Crystal & Symmetry & Theory & Result & measured \\
\hline
Tl8W3O13 & P2 & r2SCAN meta-GGA & density ρ 8.47 g/cm³; E$_{coh}$ per atom 4.84 eV per atom & - \\
Hf$_3$Te$_2$ & I4/mmm & r2SCAN meta-GGA & density ρ 10.20 g/cm³; energy relative to competing phases -41 meV/atom; E$_{coh}$ per atom 5.42 eV per atom; density of states at the Fermi level 0.37 per eV per atom & - \\
Cs6Pb6Ti4Si2O21 & P-31m & r2SCAN meta-GGA & density ρ 5.47 g/cm³; energy relative to competing phases 3 meV/atom; E$_{coh}$ per atom 5.17 eV per atom & - \\
Ir$_3$Si$_4$ & Pnma & r2SCAN meta-GGA & density ρ 11.27 g/cm³; energy relative to competing phases -2 meV/atom; E$_{coh}$ per atom 6.43 eV per atom; density of states at the Fermi level 0.11 per eV per atom & density 11.36 g/cm³ (Rh3Si4 type, powder, X-ray density) \\
Tl3GaTe4 & I-42m & r2SCAN+rVV10 & density ρ 7.71 g/cm³; energy relative to competing phases 13 meV/atom; E$_{coh}$ per atom 2.84 eV per atom & - \\
Au$_3$Cu$_6$Ge & P2$_1$/m & r2SCAN meta-GGA & density ρ 12.58 g/cm³; energy relative to competing phases 43 meV/atom; E$_{coh}$ per atom 3.75 eV per atom; density of states at the Fermi level 0.28 per eV per atom & - \\
W$_2$NbC$_3$ & P-62m & r2SCAN meta-GGA & density ρ 12.76 g/cm³; energy relative to competing phases 169 meV/atom; E$_{coh}$ per atom 7.70 eV per atom; density of states at the Fermi level 0.36 per eV per atom & - \\
TiCu$_2$RaS$_4$ & P3$_1$21 & r2SCAN+rVV10 & density ρ 4.94 g/cm³; energy relative to competing phases 83 meV/atom; E$_{coh}$ per atom 4.68 eV per atom & - \\
iron diselenide & P2$_1$/c & r2SCAN+rVV10 & density ρ 7.40 g/cm³; energy relative to competing phases 26 meV/atom; E$_{coh}$ per atom 3.76 eV per atom & FeSe2 (Pnnm): density 7.134 g/cm³ (300 K) \\
Zr$_{21}$Lu$_6$C$_{26}$ & Fm-3m & r2SCAN meta-GGA & density ρ 7.56 g/cm³; energy relative to competing phases 22 meV/atom; E$_{coh}$ per atom 7.36 eV per atom; density of states at the Fermi level 0.21 per eV per atom & - \\
AgBa$_4$Na$_3$Te$_4$F$_4$ & P-42m & r2SCAN+rVV10 & density ρ 5.18 g/cm³; energy relative to competing phases 14 meV/atom; E$_{coh}$ per atom 4.26 eV per atom & - \\
Al$_3$Ga$_2$InAs$_6$ & P31m & r2SCAN meta-GGA & density ρ 4.59 g/cm³; energy relative to competing phases 14 meV/atom; E$_{coh}$ per atom 3.52 eV per atom & - \\